DFT results

A neutral missing Y atom (VY) (site 5 of 5) in tetragonal LaY₁₄Zr in P4/mmm, #123 (32-atom cell, μi = μi(pure element)) was studied in MACE-MPA-0 (machine-learned potential), where its energy of formation equals 1.69 eV. Ga at the Zn position (GaZn) in tetragonal MgSc₂Zn in P4mm, #99 (site fraction 1/8) was studied in DFT-LDA, where its density of states within about 0.4 eV of the Fermi energy equals 0.980 states/eV per atom. Within r²SCAN+rVV10, Co at the Pt position (CoPt) (next to 1 Mn and 11 Pt) in tetragonal MnPt₈ in I4/mmm, #139 (site fraction 1/24) is found to have a density of states within about 0.4 eV of the Fermi energy of 0.956 states/eV per atom, a spin polarization P close to the Fermi level of 13.86 % and a largest atomic spin magnetic moment of 4.098 μB. tetragonal MgP₄Si₂Zn in I-4, #82 was studied in DD-PBE0, where its calculated largest Eg near the Fermi energy equals 1.947 eV and its calculated E_gap (HOMO-LUMO) equals 1.947 eV.